Simulation summary

1. formation of Al(CH2)(CH3)2 and CHF3 from Al(CH3)3 and CF3 via gas-phase abstraction: r2SCAN-D4//ωB97X-D3(BJ) (remark: the same calculation in ωB97M-V missed its lab check on activation energies) H(TS) − H(separated reactants) at 298 K on the doublet (S = 1/2) surface 12.8 kJ mol⁻¹
2. the gas-phase ligand exchange NbH3Cl2 + SiH4 → NbH4Cl + SiH3Cl: r2SCAN-D4//ωB97X-D3(BJ) (remark: not checked against measurements; the saddle lies below the separated products) ΔH‡(298 K) relative to separated reactants on the singlet surface 67.0 kJ mol⁻¹
3. Al(CH3)2Cl + SiH2I2 → Al(CH3)ClI + SiH2ICH3 (gas-phase ligand exchange): PBE0-D3(BJ)//ωB97X-D3(BJ) (remark: not checked against measurements) ΔH‡(298 K) relative to separated reactants on the singlet surface 67.4 kJ mol⁻¹
4. the gas-phase ligand exchange MoCp2Cl2 + Al(CH3)3 → Mo(CH3)Cp2Cl + Al(CH3)2Cl: PW6B95-D3(BJ)//ωB97X-D3(BJ) (remark: not checked against measurements; spin-contaminated; a far lower saddle may exist) ΔH‡(298 K) relative to separated reactants on the singlet surface 25.8 kJ mol⁻¹